DFT results

Within LAK, neutral V_{Br} in lithium mercury bromide (Li2HgBr4) (space group P-42m) (28-atom cell) is found to have a net spin moment of the cell of 1 μB and a largest spin moment on one atom of 0.326 μB.